1. RbKCaH$_{4}$ (I4mm), neutral Ca-site vacancy (VCa), 35-atom supercell, elemental reference states: AM05 (remark: doubtful: it includes the strain energy of another functional's geometry) energy of formation 6.62 eV
2. RbKMgSnTe$_{4}$ (I222): DFT-PBEsol (remark: doubtful) static ε$_{r}$ 10.9
3. In$_{7}$AlP$_{2}$Sb$_{6}$ (Pm), Sn dopant on a P site (SnP) (next to 4 In), substituted fraction x = 1/4: DFT-HSE06 calculated HOMO-LUMO energy gap ΔE$_{HL}$ 0.000 eV
4. Ba2P7Br (P21/m): DFT-HSE06 calculated widest band gap in the vicinity of the Fermi level 2.371 eV, calculated HOMO-LUMO energy gap ΔE$_{HL}$ 2.371 eV
5. LaY$_{5}$Bi$_{6}$ (C2/m), Te dopant on a Bi site (TeBi) (site 2 of 2), substituted fraction x = 1/18: HSEsol (remark: doubtful) density of states within about 0.4 eV of the Fermi energy 0.141 states/eV per atom
6. CoNiP (P4/nmm): DFT-r2SCAN calculated VBM–CBM gap 0.00 eV
7. CrIn$_{2}$Se$_{4}$ (Imma): DFT-HSE06 (remark: doubtful: it includes the strain energy of another functional's geometry) formation energy from the elements -0.65 eV per atom
8. (010) double perovskite Ca$_{2}$ScSbO$_{6}$ surface, 8.5 Å thick: HISS+SOC electron affinity (EA) 3.03 eV
9. KRbTiBrCl$_{5}$ (Imm2): DFT-PBEsol atomic volume 27.2 Å^3/atom
10. (001) HfVGe surface (P4/nmm), 7.2 Å thick: PET-OMAD-S (machine-learned potential) surface energy 1.94 J m-2
11. MnNi3S4 (P-43m), As substituting for S, 1 in 16: DFT-HSE06 energy of substitution 0.72 eV
12. Ni2GeO4 (Fd-3m), Hf substituting for Ni, 1 in 8: r2SCAN+rVV10 (remark: doubtful: the moment doesn't fit the electron count, so bands are partly filled on this k-mesh) net magnetic moment of the simulation cell (spin only) 12.29 μ_B, highest spin moment of any atom 1.641 μ_B
13. BaMg$_{2}$P$_{2}$O$_{8}$ (R$\bar{3}$): SevenNet-l3i5 (machine-learned potential) formation energy from the elements -2.73 eV per atom
14. MnFe$_{6}$CoB$_{4}$ (Cmm2), neutral B-site vacancy (VB) (next to 2 B and 8 Fe), supercell size: 36 atoms: DFT-r2SCAN average outward displacement of the defect's nearest neighbors -0.017 Å, greatest distance moved by any host atom 0.084 Å
15. LN-type zinc metastannate, Pd dopant on a Zn site (PdZn), substituted fraction x = 1/8: r2SCAN+D3(BJ)-ATM energy of substitution 3.45 eV
16. PtPd$_{4}$Bi (C2/m): PET-MAD-S 1.6 (machine-learned potential) lowest zone-center optical phonon frequency (negative if imaginary) 61.95 cm^-1